formula & space group & theory & largest spin moment on one atom [μB] \\
\hline
tetragonal MnK$_{2}$Cl$_{4}$Br$_{2}$ & I4/mmm, No. 139 & r2SCAN & 3.063 \\